First-principles data

[HISS] O vacancy–S complex near the amorphous Al2O3/bixbyite In2O3(001) interface, 0.1 Å from interface 1 on the amorphous Al2O3 side (remark: one site in one model; a nearby site is lower; a lower state of another sort isn't counted; a lower structure may be missing; not checked against measurements): sulfur binding energy (positive when bound, relative to the free atom) for a charge-conserving reaction at q = +2 = 1.31 eV, S binding energy Eb (vs. free atom, EF at the bixbyite In2O3 VBM, positive = bound) = 1.31 eV, E_bind(S) (isolated-atom reference, exothermic positive, EF at midgap of bixbyite In2O3) = 1.31 eV
[r2SCAN-D4//ωB97X-D3(BJ)] gas-phase ion-pair formation e⁻ + Zr(OMe)4(NH3) → Zr(OMe)3(NH3)⁺ + OCH3⁻ + e⁻ (remark: not checked against measurements): 0 K thermochemical threshold energy = 7.54 eV
[ωB97M-V//ωB97X-D3(BJ)] gas-phase dissociation InMe(NH2)⁺ → InMe + NH2⁺ (remark: not checked against measurements): D(0 K) = 6.55 eV
[GGA-PBEsol] monoclinic hafnia (P2_1/c, no. 14), S on the O site, threefold O site, neutral, S relaxed off the site: minimum sulfur–hafnium separation within the combined coordination environment of S and its starting site = 2.37 angstrom, S–Hf stretching force constant for the nearest Hf among the neighbors of S and of its initial site = 11.7 eV/Å², distance r(S–Hf) to the 2nd nearest of the Hf atoms adjacent to S or to its site before relaxation = 2.38 angstrom, S–Hf stretching force constant for the 2nd nearest Hf atom among the neighbors of S and of its initial site = 10.2 eV/Å², S–Hf distance for the 3rd nearest Hf atom among the neighbors of S and of its initial site = 2.55 angstrom, k_stretch(S–Hf) for the 3rd closest Hf to S among those adjacent to it or to its initial site = 4.4 eV/Å²
[PBE0-D3(BJ)//ωB97X-D3(BJ)] gas-phase dissociative electron attachment e⁻ + Si(SiMe3)F3 → Si(SiMe3)F2 + F⁻ (remark: not checked against measurements): 0 K thermochemical threshold energy = 3.36 eV
[DD-PBE0 on HSE06 geometries] low quartz (silica), Fe at an interstitial site, charge state +1, total spin 3/2, approximate point group C2: total iron spin population = 2.93 electrons, total oxygen spin population = 0.08 electrons, total silicon spin population = -0.01 electrons
[HSE] 3C-silicon carbide (F-43m, no. 216), Cd on the Si site: minimum Cd–C interatomic distance in charge state +1 = 2.17 angstrom, off-centre displacement of the Cd atom at charge +1 = 0.01 angstrom, minimum Cd–C interatomic distance in charge state 0 = 2.11 angstrom, off-centre displacement of the Cd atom at charge 0 = 0.04 angstrom, minimum Cd–C interatomic distance in charge state -1 = 2.13 angstrom, off-centre displacement of the Cd atom at charge -1 = 0.03 angstrom
[r2SCAN+rVV10] (100) silicon with a 2×1 dimer reconstruction and every dimer atom singly Cl-terminated, etch step (*Si)2(*SiCl)Si• + XeF2(g) → (*Si)2(*SiCl)SiF + XeF(g) (the dangling bond taking F from XeF2), 1.18 nm² surface cell (remark: its k-points omit Γ, so the gap may be too wide): E_HOMO (slab, before reaction, vs. vacuum) = -6.04 eV, slab LUMO energy vs. vacuum before the reaction step = -4.92 eV, E_HOMO − E_vac of the slab (after the step, any gaseous product desorbed) = -6.27 eV, lowest unoccupied orbital energy ε_LUMO of the slab relative to E_vac (post-step, any volatile product removed) = -4.77 eV
[ωB97M-V//PBE0-D3(BJ)] gas-phase reaction SnH2F2 → SnHF2 + H: BDE at 298 K = 305.2 kJ mol⁻¹, ΔGr at 298 K and 1 bar = 269 kJ mol⁻¹, ΔGr at 500 K and 1 bar = 243 kJ mol⁻¹, ΔGr at 700 K and 1 bar = 217 kJ mol⁻¹
[r2SCAN-D4//PBE0-D3(BJ)] gas-phase reaction SeH(tBu) → SeH2 + Me2C=CH2 (remark: not checked against measurements): reaction enthalpy at 298 K = 77.1 kJ mol⁻¹
[scalar-relativistic r2SCAN] P–Xe pair (neutral atoms, isolated), lowest electronic state identified: energy of the next electron configuration found above the lowest at 0.7 Å separation = 0.06 eV, energy of the next electron configuration found above the lowest at 0.8 Å separation = 0.29 eV, energy of the next electron configuration found above the lowest at 0.9 Å separation = 0.58 eV, energy of the next electron configuration found above the lowest at 1 Å separation = 0.01 eV, energy of the next electron configuration found above the lowest at 2.4 Å separation = 0.51 eV, energy of the next electron configuration found above the lowest at 2.6 Å separation = 0.24 eV
[r2SCAN+rVV10] a free-standing (011) film of 12 cation layers cut from polar orthorhombic (Pca21) Hf0.5Zr0.5O2, polar axis c, Hf and Zr in alternate planes, bare, faces named by its polarization as cut (remark: not checked against measurements; the film left that phase as it relaxed, and what it became depends on the search): average bond length d_avg in cation layer 7 counted from the face on the positive side of the polarization = 2.123 angstrom, average bond length d_avg in cation layer 8 counted from the face on the positive side of the polarization = 2.120 angstrom, average bond length d_avg in cation layer 9 counted from the face on the positive side of the polarization = 2.126 angstrom, average bond length d_avg in cation layer 10 counted from the face on the positive side of the polarization = 2.115 angstrom, average bond length d_avg in cation layer 11 counted from the face on the positive side of the polarization = 2.136 angstrom, average bond length d_avg in cation layer 12 counted from the face on the positive side of the polarization = 2.110 angstrom
[dielectric-dependent range-separated hybrid r2SCAN] ruthenium adatom on a free-standing trigonal-prismatic (2H) MoSe2 monolayer (remark: the same atoms are lower as another defect; such values missed their lab check): trap level Et − Ev (0/+1) = 0.91 eV, trap depth Ec − Et (0/+1) = 1.53 eV, vacuum-referenced (+1/0) charge transition level = -5.08 eV, trap level Et − Ev (-1/0) = 1.95 eV, trap depth Ec − Et (-1/0) = 0.48 eV, vacuum-referenced (0/-1) charge transition level = -4.03 eV
[ωB97X-D3(BJ)] gaseous BMe(OMe), name: methoxo(methyl)boron: B–C interatomic distance (central atom to ligand) = 1.568 angstrom, B–O distance = 1.336 angstrom, angle subtended at B by C and O = 124 degrees
[ωB97M(2)//PBE0-D3(BJ)] gas-phase reaction SiH2I2 → SiHI + HI: reaction enthalpy at 298 K = 253.2 kJ mol⁻¹
[ωB97M-V//ωB97X-D3(BJ)] gaseous PtCp(OH), name: (cyclopentadienyl)(hydroxo)platinum: singlet–triplet electronic energy gap (ET − ES) = 0.35 eV